Computed values

r²SCAN gives YRh2Cu3 [P6/mmm] a reflectance (450 nm) of 56 %, a reflectance (550 nm) of 60 %, a reflectance (633 nm) of 61 % and a reflectance (650 nm) of 61 %.

r²SCAN predicts that Y3MgZn8 [R3m] has a reflectance (450 nm) of 60 %, a reflectance (550 nm) of 67 %, a reflectance (633 nm) of 70 % and a reflectance (650 nm) of 69 %.

r²SCAN predicts that Ca3PtZn3 [C2/m] has a reflectance (450 nm) of 58 %, a reflectance (550 nm) of 57 %, a reflectance (633 nm) of 63 % and a reflectance (650 nm) of 64 %.

r²SCAN predicts that Ag5Au7 [C2/m] has a reflectance (450 nm) of 39 %, a reflectance (550 nm) of 87 %, a reflectance (633 nm) of 93 % and a reflectance (650 nm) of 93 %.

r²SCAN predicts that CuFe5 [Cmmm] has a reflectance (450 nm) of 50 %, a reflectance (550 nm) of 54 %, a reflectance (633 nm) of 56 % and a reflectance (650 nm) of 57 %.

r²SCAN gives Ge2Mg3Ru3Si [P-62m] a reflectance (450 nm) of 47 %, a reflectance (550 nm) of 47 %, a reflectance (633 nm) of 47 % and a reflectance (650 nm) of 47 %.

r²SCAN predicts that CGeMn2 [P63/mmc] has a reflectance (450 nm) of 50 %, a reflectance (550 nm) of 52 %, a reflectance (633 nm) of 55 % and a reflectance (650 nm) of 55 %.

r²SCAN gives Ca2MgGeN [P4/mmm] a reflectance (450 nm) of 33 %, a reflectance (550 nm) of 27 %, a reflectance (633 nm) of 33 % and a reflectance (650 nm) of 35 %.

r²SCAN gives PdSc2Se [Cmcm] a reflectance (450 nm) of 34 %, a reflectance (550 nm) of 33 %, a reflectance (633 nm) of 42 % and a reflectance (650 nm) of 43 %.

r²SCAN gives GeNi2Sc [Cmcm] a reflectance (450 nm) of 52 %, a reflectance (550 nm) of 51 %, a reflectance (633 nm) of 50 % and a reflectance (650 nm) of 51 %.

r²SCAN predicts that Ir4La2Si3Zn [P-4m2] has a reflectance (450 nm) of 45 %, a reflectance (550 nm) of 52 %, a reflectance (633 nm) of 53 % and a reflectance (650 nm) of 53 %.

r²SCAN gives BaPt4Ge12 [Im-3] a reflectance (450 nm) of 50 %, a reflectance (550 nm) of 43 %, a reflectance (633 nm) of 45 % and a reflectance (650 nm) of 48 %.